Task: estimate the DFT (r2SCAN) result for As for Si in the film (site 1, with 4 Ti and 1 Si as neighbours) at a contact of amorphous Ti0.50Si0.50 on Si, sample 1.
Answer: volume added by the dopant 0.702 Å³, energy left once the dopant is taken out 0.00046 eV and volume change left once the dopant is taken out, in size 0.027 Å³

Task: estimate the DFT (r2SCAN) result for phosphorus replacing silicon at site 1 (surrounded by 3 Ge and 1 Si) in atomic layer 3 of sample 7 of an amorphous Ti₀.₅₀(Si,Ge)0.50 contact on Si₀.₅Ge₀.₅.
Answer: volume added by the dopant -0.101 Å³, energy left once the dopant is taken out 0.00010 eV and volume change left once the dopant is taken out, in size 0.042 Å³

Task: estimate the DFT (r2SCAN) result for B-doped a-Ti₀.₃₃Si₀.₆₇/Si contact sample 1 (dopant on Si site 4, layer 2, coordination: 1 Ti + 4 Si).
Answer: volume added by the dopant -13.0 Å³, energy left once the dopant is taken out 0.00058 eV and volume change left once the dopant is taken out, in size 0.15 Å³

Task: estimate the DFT (r2SCAN) result for P for Si in plane 2 (site 2, with 1 Ti and 4 Si as neighbours) at a contact of amorphous Ti0.50Si0.50 on Si, sample 7.
Answer: volume added by the dopant 3.47 Å³, energy left once the dopant is taken out 0.014 eV and volume change left once the dopant is taken out, in size 2.1 Å³